Simulation summary

- H-passivated Ge(111) surface with one H per top-layer Ge, ordered monolayer of the alkene C6H12 (Ge-H* + R-CH=CH2 → Ge-CH2CH2R*, R = butyl), 3.61 molecules per nm², 1 per cell: optB88-vdW on rev-vdW-DF2 geometries (remark: not checked against measurements) reaction energy per molecule (from the uncoated surface and the gas, negative if favourable) -1.73 eV
- bare Rh(111), ordered monolayer of the thiol C10H5F17S (R-SH → RS* + ½ H2, R = 1H,1H,2H,2H-perfluorodecyl), 2.68 molecules per nm², 1 per cell: BEEF-vdW on rev-vdW-DF2 geometries (remark: not checked against measurements) reaction energy per molecule (from the uncoated surface and the gas, negative if favourable) -2.43 eV, work function of the uncoated surface 5.36 eV
- bare monoclinic ZrO2(001) substrate, ordered monolayer of the thiol C10H5F17S (R-SH → RS* + H*, R = 1H,1H,2H,2H-perfluorodecyl, H* on a surface anion), 3.73 molecules per nm², 1 per cell: rev-vdW-DF2 (remark: not checked against measurements; the surface may rebuild to a lower form) reaction energy per molecule (from the uncoated surface and the gas, negative if favourable) -2.08 eV, reaction energy per area (from the uncoated surface and the gas, negative if favourable) -7.8 eV/nm²
- clean Mo(110), ordered monolayer of the thiol C7H8S (R-SH → RS* + ½ H2, R = benzyl), 4.77 molecules per nm², 2 per cell: BEEF-vdW on rev-vdW-DF2 geometries (remark: not checked against measurements) reaction energy per molecule (from the uncoated surface and the gas, negative if favourable) -2.20 eV, work function of the uncoated surface 4.79 eV
- bare rutile SnO2(110), ordered monolayer of the thiol C11H22S (R-SH → RS* + H*, R = undec-10-enyl, H* on a surface anion), 2.33 molecules per nm², 1 per cell: rev-vdW-DF2 (remark: not checked against measurements; sensitive to the slab's thickness) reaction energy per molecule (from the uncoated surface and the gas, negative if favourable) -2.73 eV, reaction energy per area (from the uncoated surface and the gas, negative if favourable) -6.4 eV/nm²
- bare hexagonal La2O3(0001), ordered monolayer of the amine C12H27N (R-NH2 → RNH2*, R = dodecyl), 4.99 molecules per nm², 2 per cell: rev-vdW-DF2 (remark: not checked against measurements) reaction energy per molecule (from the uncoated surface and the gas, negative if favourable) -1.25 eV, reaction energy per area (from the uncoated surface and the gas, negative if favourable) -6.2 eV/nm²
- unfunctionalized AlN(10-10), ordered monolayer of the carboxylic acid C19H38O2 (R-COOH → RCOO* + H*, R = octadecyl, H* on a surface anion), 2.59 molecules per nm², 2 per cell: r2SCAN+rVV10 on rev-vdW-DF2 geometries (remark: not checked against measurements) reaction energy per molecule (from the uncoated surface and the gas, negative if favourable) -6.14 eV
- clean β-Mo2N (001) surface, ordered monolayer of the thiol C18H38S (R-SH → RS* + ½ H2, R = octadecyl), 5.54 molecules per nm², 1 per cell: r2SCAN+rVV10 on rev-vdW-DF2 geometries (remark: not checked against measurements; r2SCAN+rVV10's magnetism here may be an artefact; the uncoated surface has a lower, rebuilt form) reaction energy per molecule (from the uncoated surface and the gas, negative if favourable) -3.54 eV
- clean Cu(111), ordered monolayer of the carboxylic acid C8H8O2 (R-COOH → RCOO* + ½ H2, R = benzyl), 5.21 molecules per nm², 2 per cell: r2SCAN+rVV10 on rev-vdW-DF2 geometries (remark: not checked against measurements) reaction energy per molecule (from the uncoated surface and the gas, negative if favourable) -0.95 eV, work function of the uncoated surface 4.97 eV
- bare monoclinic HfO2(001) substrate, ordered monolayer of the sulfonic acid C6H6O3S (R-SO3H → RSO3* + H*, R = phenyl, H* on a surface anion), 3.79 molecules per nm², 2 per cell: optB88-vdW on rev-vdW-DF2 geometries (remark: not checked against measurements; the surface may rebuild to a lower form) reaction energy per molecule (from the uncoated surface and the gas, negative if favourable) -3.19 eV
- bare θ-TaN(0001), ending in Ta, ordered monolayer of the amine C10H6F17N (R-NH2 → RNH2*, R = 1H,1H,2H,2H-perfluorodecyl), 3.36 molecules per nm², 1 per cell: rev-vdW-DF2 (remark: not checked against measurements; the uncoated surface has a lower, rebuilt form) reaction energy per molecule (from the uncoated surface and the gas, negative if favourable) -1.93 eV, reaction energy per area (from the uncoated surface and the gas, negative if favourable) -6.5 eV/nm²
- bare β-Mo2N-type tetragonal W2N(001), ordered monolayer of the thiol C10H5F17S (R-SH → RS* + ½ H2, R = 1H,1H,2H,2H-perfluorodecyl), 2.73 molecules per nm², 1 per cell: BEEF-vdW on rev-vdW-DF2 geometries (remark: not checked against measurements; the uncoated surface has a lower, rebuilt form) reaction energy per molecule (from the uncoated surface and the gas, negative if favourable) -2.74 eV
- clean Ru(0001), ordered monolayer of the carboxylic acid C7HF5O2 (R-COOH → RCOO* + ½ H2, R = pentafluorophenyl), 3.17 molecules per nm², 2 per cell: BEEF-vdW on rev-vdW-DF2 geometries (remark: not checked against measurements) reaction energy per molecule (from the uncoated surface and the gas, negative if favourable) -1.47 eV, work function of the uncoated surface 5.24 eV
- bare α-Al2O3(1-102), ordered monolayer of the phosphonic acid C4H11O3P (R-PO(OH)2 → RPO3H* + H*, R = butyl, H* on a surface anion), 4.11 molecules per nm², 1 per cell: rev-vdW-DF2 (remark: not checked against measurements) reaction energy per molecule (from the uncoated surface and the gas, negative if favourable) -4.23 eV, reaction energy per area (from the uncoated surface and the gas, negative if favourable) -17.4 eV/nm²
- clean Ir(111), ordered monolayer of the phosphonic acid C18H39O3P (R-PO(OH)2 → RPO3* + H2, R = octadecyl), 4.49 molecules per nm², 2 per cell: optB88-vdW on rev-vdW-DF2 geometries (remark: not checked against measurements; a thicker slab probably binds a little more strongly) reaction energy per molecule (from the uncoated surface and the gas, negative if favourable) -3.06 eV
- bare NiAl(110), ordered monolayer of the amine C18H39N (R-NH2 → RNH2*, R = octadecyl), 4.33 molecules per nm², 1 per cell: optB88-vdW on rev-vdW-DF2 geometries (remark: not checked against measurements) reaction energy per molecule (from the uncoated surface and the gas, negative if favourable) -2.86 eV
- bare Ag(111), ordered monolayer of the carboxylic acid C12H25NO2 (R-COOH → RCOO* + ½ H2, R = 11-aminoundecyl), 5.56 molecules per nm², 2 per cell: r2SCAN+rVV10 on rev-vdW-DF2 geometries (remark: not checked against measurements) reaction energy per molecule (from the uncoated surface and the gas, negative if favourable) -1.55 eV, work function of the uncoated surface 4.53 eV
- clean Ta(110), ordered monolayer of the sulfonic acid C8H18O3S (R-SO3H → RSO3* + ½ H2, R = octyl), 3.72 molecules per nm², 2 per cell: optB88-vdW on rev-vdW-DF2 geometries (remark: not checked against measurements) reaction energy per molecule (from the uncoated surface and the gas, negative if favourable) -3.44 eV
- uncoated wurtzite-phase ZnO (10-10), ordered monolayer of the amine C6H7N (R-NH2 → RNH2*, R = phenyl), 2.98 molecules per nm², 1 per cell: rev-vdW-DF2 (remark: not checked against measurements) reaction energy per molecule (from the uncoated surface and the gas, negative if favourable) -1.65 eV, reaction energy per area (from the uncoated surface and the gas, negative if favourable) -4.9 eV/nm²
- unfunctionalized MgO(100), ordered monolayer of the sulfonic acid C10H5F17O3S (R-SO3H → RSO3* + H*, R = 1H,1H,2H,2H-perfluorodecyl, H* on a surface anion), 3.25 molecules per nm², 2 per cell: r2SCAN+rVV10 on rev-vdW-DF2 geometries (remark: not checked against measurements) reaction energy per molecule (from the uncoated surface and the gas, negative if favourable) -3.13 eV
- unfunctionalized TiC(100), ordered monolayer of the phosphonic acid C8H19O3P (R-PO(OH)2 → RPO3H* + ½ H2, R = octyl), 4.29 molecules per nm², 2 per cell: r2SCAN+rVV10 on rev-vdW-DF2 geometries (remark: not checked against measurements) reaction energy per molecule (from the uncoated surface and the gas, negative if favourable) -2.49 eV, work function of the uncoated surface 4.55 eV
- bare RuAl(110), ordered monolayer of the thiol C12H10S (R-SH → RS* + ½ H2, R = biphenyl-4-yl), 3.19 molecules per nm², 2 per cell: r2SCAN+rVV10 on rev-vdW-DF2 geometries (remark: not checked against measurements; r2SCAN+rVV10's magnetism here may be an artefact; a ring has leant over, and binds through its carbons) reaction energy per molecule (from the uncoated surface and the gas, negative if favourable) -3.01 eV
- clean Ti(0001), ordered monolayer of the amine C12H27N (R-NH2 → RNH2*, R = dodecyl), 5.39 molecules per nm², 2 per cell: BEEF-vdW on rev-vdW-DF2 geometries (remark: not checked against measurements; r2SCAN+rVV10's magnetism here may be an artefact; without spin, though the layer may be magnetic) reaction energy per molecule (from the uncoated surface and the gas, negative if favourable) -1.30 eV
- bare GeO2(110) in the rutile structure, ordered monolayer of the sulfonic acid C8H18O3S (R-SO3H → RSO3* + H*, R = octyl, H* on a surface anion), 3.74 molecules per nm², 2 per cell: rev-vdW-DF2 (remark: not checked against measurements; sensitive to the slab's thickness) reaction energy per molecule (from the uncoated surface and the gas, negative if favourable) -2.52 eV, reaction energy per area (from the uncoated surface and the gas, negative if favourable) -9.4 eV/nm²